{"compound": "Ti2AlN", "space_group": "No. 194", "system": "yttrium diffusing by the vacancy mechanism, on Al's site, paired with a vacancy of Al", "method": "DFT-r2SCAN", "magnetic moment of Y (at the transition state) [μB]": 0, "relaxation volume (at the transition state) [Å³]": 11.6, "shortest Y-Al distance (at the transition state) [Å]": 2.80, "shortest Y-Ti distance (at the transition state) [Å]": 2.81}
{"compound": "tungsten monocarbide", "space_group": "No. 187", "system": "phosphorus in an interstitial position, another low site, P next to 3 C, 1.68 Å from the nearest ideal C site", "method": "DFT-r2SCAN", "shortest P-C distance [Å]": 1.79}